{"formula": "single Ag atom inserted into an organosilicate glass network (SiCOH) with a 2:3 ratio of methyl groups to Si atoms", "case": "average of the lowest-energy sites of the cells", "xc": "r2SCAN", "remark": "not checked against measurements; the glass is a bond-switching model; inside a band", "transition level above valence band (+2/+1) [eV]": -0.97}